First-principles data

formula, space group, functional, theoretical density [g cm⁻³], ⟨dNN⟩ [Å], lattice parameter a [Å], lattice parameter c [Å], average distance from the Ta site to its 6 nearest neighbors [Å]
trigonal WTaSSe₃, "P3m1, no. 156", rev-vdW-DF2, 8.493, 2.532, 3.344, 12.79, 2.532